Computed values

1. fluorinated monoclinic HfO2(-111) with a surface F density of 18.3 × 10¹⁴ cm⁻², surface Hf atom (bonded to 5 F and 4 O; 2.1 Å below the surface's top heavy atom; one of 3 alike): r²SCAN ΔSCF on r²SCAN+rVV10 geometries (remark: its lab check passed, but had no case like this; the surface is metastable, as it has a lower form; less sure for a transition metal in a compound) core-level Hf 4f7/2 binding-energy shift (relative to the substrate's own line) 1.37 eV, initial-state part of the Hf 4f7/2 shift (relative to the substrate's own line) 0.98 eV, final-state (screening) part of the Hf 4f7/2 shift (relative to the substrate's own line) 0.39 eV